According to r2SCAN+rVV10, the reaction Si-H + HCl → Si-Cl + H2 of one molecule with one Si-H bond in non-crystalline SiCN hydrogenated to 21 at.% H (cell formula Si46N32C26H28) (at one 1.49 Å bond picked as typical, with the attacked Si bonded to 1 H, 1 N and 2 C, and the leaving H to 1 Si, at the transition state) (remark: the glass is a bond-switching model; other bonds change too) has an imaginary wavenumber with the rest of the glass held still of 220 cm-1, a distance from the attacked Si to the leaving H of 1.74 Å, a distance from the attacked Si to the molecule's Cl of 2.88 Å, a distance from the molecule's Cl to the transferred H of 1.78 Å and a distance from the leaving H to the transferred H of 0.83 Å. At the r2SCAN+rVV10 level, the reaction Si-C + HCl → Si-Cl + H-C of one molecule with one Si-C bond in a-SiOCN containing 11 at.% H (Si40O40N18C10H14 cell) (at one 1.88 Å bond picked as typical, with the attacked Si bonded to 2 O and 2 C, and the leaving C to 2 H and 2 Si at angles of 106°, 107° and 120° to the bond, at the transition state) (remark: the glass is a bond-switching model) shows an imaginary wavenumber with the rest of the glass held still of 626 cm-1, a distance from the attacked Si to the leaving C of 2.20 Å, a distance from the attacked Si to the molecule's Cl of 2.63 Å, a distance from the molecule's Cl to the transferred H of 1.70 Å and a distance from the leaving C to the transferred H of 1.29 Å. At the r2SCAN+rVV10 level, the reaction B-O + H2 → B-H + H-O of one molecule with one B-O bond in boron-doped amorphous silica (4 B per 15 Si, Si30B8O72 supercell) (at one 1.37 Å bond picked as typical, with the attacked B bonded to 3 O, and the leaving O to 1 B and 1 Si at an angle of 118° to the bond, at the transition state) (remark: the glass is a bond-switching model; the attacked bond doesn't fully break) shows an imaginary wavenumber with the rest of the glass held still of 1383 cm-1, a distance from the attacked B to the leaving O of 1.58 Å, a distance from the attacked B to the molecule's attacking H of 1.28 Å, a distance from the molecule's attacking H to the transferred H of 1.10 Å and a distance from the leaving O to the transferred H of 1.19 Å.